Al4InIr5 (110) (P4/mmm, #123), 8.4 Å thin film; GGA-PBEsol; E_surf 2.16 J m⁻²